Simulation summary

ordered Hg<sub>0.5</sub>Zn<sub>0.5</sub>S (No. 156) | Stillinger-Weber (force field) | elastic constant C44: 22.92 GPa | Poisson's ratio (Hill average): 0.354 | longitudinal speed of sound in a polycrystal: 4.498 km/s | transverse speed of sound in a polycrystal: 2.139 km/s | elastic Debye temperature: 254.4 K
CdI2-type MgI<sub>2</sub> | SevenNet-0+D3(BJ) (machine-learned potential) | elastic constant C44: 3.92 GPa | Poisson's ratio (Hill average): 0.291
Zr<sub>3</sub>Mn<sub>3</sub>Sn<sub>2</sub> (No. 187) | MACE-MPA-0 (machine-learned potential) | elastic constant C44: 25.26 GPa | Poisson's ratio (Hill average): 0.379 | longitudinal speed of sound in a polycrystal: 3.506 km/s | transverse speed of sound in a polycrystal: 1.547 km/s | elastic Debye temperature: 193.0 K
Hg<sub>6</sub>SSe<sub>5</sub> (No. 146) | r2SCAN | elastic constant C44: 11.23 GPa | Poisson's ratio (Hill average): 0.378 | longitudinal speed of sound in a polycrystal: 2.950 km/s | transverse speed of sound in a polycrystal: 1.306 km/s | elastic Debye temperature: 142.9 K
BaSrHgP2 (P3m1) | PET-OMAD-S (machine-learned potential) | elastic constant C44: 25.80 GPa
Li<sub>3</sub>CrS<sub>4</sub> (No. 215) | PBEsol | elastic constant C44: 2.31 GPa | largest spin moment on one atom: 0.875 μB | Poisson's ratio (Hill average): 0.315
K<sub>2</sub>TaVO<sub>6</sub> (No. 123) | MACE-MPA-0 (machine-learned potential) | elastic constant C44: 98.75 GPa | Poisson's ratio (Hill average): 0.233 | longitudinal speed of sound in a polycrystal: 7.733 km/s | transverse speed of sound in a polycrystal: 4.561 km/s | elastic Debye temperature: 650.8 K
ordered Cd<sub>0.5</sub>Hg<sub>0.5</sub>Te (No. 160) | Stillinger-Weber (force field) | elastic constant C44: 15.42 GPa | Poisson's ratio (Hill average): 0.323 | longitudinal speed of sound in a polycrystal: 3.059 km/s | transverse speed of sound in a polycrystal: 1.565 km/s | elastic Debye temperature: 161.4 K